First-principles data

| Formula | Space group | Theory | Remark | net spin moment [μB/atom] |
|---|---|---|---|---|
| vanadium monoxide | P6₃/mmc | hybrid DFT (HSE06) | - | 1.00 |
| luzonite-type Ga₃InP₄ | P4̄3m | DFT (r2SCAN) | - | 0.00 |
| scandium iridium hydride ScIrH₃ | P3̄m1 | DFT (r2SCAN) | - | 0.00 |
| GeMn₂Se₅ | C222₁ | HSE06+D3 | - | 0.00 |
| lead copper oxide PbCuO₂ | Imma | SCAN | - | 0.00 |
| iron niobium telluride FeNbTe₂ | Pmna | DFT-PBEsol | the magnetic order is undecided | 0.41 |
| HZO | Cmmm | hybrid DFT (HSE06) | - | 0.00 |
| BaLaTaO5 | P-1 | DFT (r2SCAN) | - | 0.00 |
| Mn₂Ru₃Sn intermetallic | P3̄m1 | DFT (r2SCAN) | - | 0.00 |
| scandium zirconium nitride Sc₄ZrN₂ | R3m | DFT (r2SCAN) | the magnetic order is undecided | 0.00 |
| strontium tin selenide Sr₃SnSe₄ | Pm3̄m | r²SCAN+rVV10 | - | 0.00 |
| Fe2ScSbS5 | P1 | r²SCAN+rVV10 | - | 0.00 |
| BaTa₅Ni₃ intermetallic | P4/nmm | DFT (r2SCAN) | - | 0.00 |
| Ca3TiO4 | P-1 | r²SCAN+U | the magnetic order is undecided | 0.08 |
| cobalt chromium zirconium oxide CoCrZrO₅ | P2₁/c | r²SCAN+U | the magnetic order is undecided | 0.38 |
| B₃Be₃MgO₁₈P₃Ti | P31c | hybrid DFT (HSE06) | - | 0.00 |
| HfOs intermetallic | Pm3̄m | SCAN | - | 0.00 |
| YZr2Te3 | P-6m2 | r²SCAN+rVV10 | the magnetic order is undecided | 0.14 |
| GeS₄Ta | Amm2 | r²SCAN+rVV10 | - | 0.00 |
| GeO₇Ru₂ | Fmmm | r²SCAN+rVV10 | - | 0.00 |
| BiS₄Te | C2/m | r²SCAN+rVV10 | - | 0.00 |
| AgBS₂ | I4̄2d | DFT (r2SCAN) | - | 0.00 |
| magnesium tantalum oxide MgTaO₃ | Pnma | DFT (r2SCAN) | - | 0.00 |
| AgBr₃Ge | P1 | r²SCAN+rVV10 | - | 0.00 |
| manganese rhodium sulfide Mn₂Rh₂S₅ | R3m | r²SCAN+rVV10 | the magnetic order is undecided | 0.01 |
| W₃Ru₃Cd intermetallic | Pm | DFT (r2SCAN) | - | 0.00 |
| gallium niobium nitride GaNb₃N₆ | Cm | DFT (r2SCAN) | - | 0.00 |
| TiTaCr intermetallic | Cmcm | DFT (r2SCAN) | - | 0.01 |
| Be4SnS4 | R-3m | r²SCAN+rVV10 | - | 0.00 |
| Cs2HgSnTe4 | I-42m | r²SCAN+rVV10 | - | 0.00 |
| tantalum nickel iridium selenide Ta₂Ni₄Ir₃Se | I4̄m2 | r²SCAN+rVV10 | - | 0.00 |
| BGaO₅Si | P1̄ | DFT (r2SCAN) | - | 0.00 |